| Compound | Symmetry | System | Method | Result | measured |
|---|---|---|---|---|---|
| Pt<sub>3</sub>NbS<sub>6</sub>Se<sub>2</sub> | P2/m | -1% biaxial strain in the (100) plane | PBE+D3(BJ) | lattice constant a 5.231 Å; lattice constant b 3.531 Å; lattice constant c 12.07 Å; density 7.662 g/cm³; mean distance to the nearest neighbour 2.427 Å; shortest distance from Nb to its first shell of neighbours 2.449 Å | - |
| HfSiTe | P4/nmm | +3% uniaxial strain along [110] | PBE+D3(BJ) | lattice constant a 3.712 Å; lattice constant c 9.004 Å; density 8.947 g/cm³; mean distance to the nearest neighbour 2.750 Å; shortest distance from Te to its first shell of neighbours 2.877 Å; longest distance from Te to its first shell of neighbours 2.924 Å | unstrained HfSiTe (P4/nmm): a = 3.67, c = 9.73 Å, density 8.47 g/cm³ (calculated from lattice parameters) |
| Mo<sub>3</sub>NbN<sub>4</sub> | P2/m | -1% uniaxial strain along [001] | r²SCAN | lattice constant a 4.974 Å; lattice constant b 2.888 Å; lattice constant c 5.654 Å; density 8.929 g/cm³; mean distance to the nearest neighbour 2.176 Å; shortest distance from N to its first shell of neighbours 2.168 Å | - |
| Sn<sub>2</sub>Si<sub>3</sub>C<sub>4</sub>Ge | R3m | at 3 GPa | rev-vdW-DF2 | lattice constant a 3.163 Å; lattice constant c 49.76 Å; density 5.112 g/cm³; mean distance to the nearest neighbour 2.011 Å; shortest distance from Sn to its first shell of neighbours 2.068 Å; longest distance from Sn to its first shell of neighbours 2.262 Å | - |